| formula | system | theory | remark | ΔE_rem (minimum over sites found, any ligands supplied by the surface) [eV] |
|---|---|---|---|---|
| initially bare tetragonal SrTiO3(001), SrO-ended, after adsorbing 7.4 HF per nm² | removal of one surface atom as TiF4(g), 1.21 nm² cell | r2SCAN+rVV10 | not checked against measurements; a rebuilt layer, which a real surface needn't reach; an upper bound | 5.79 |